DFT results

r2SCAN with semicore states run on amorphous InGaZnO4 of low density (5.24 g/cm³), Ga atom (bonded to 4 O at 1.82 to 1.88 Å) (the higher in coupling of 2 such), defect-free, quenched sample 7 (remark: such values missed their lab check; a learned potential made the glass) finished: C_Q (e²qQ/h) of ⁷¹Ga = 17.6 MHz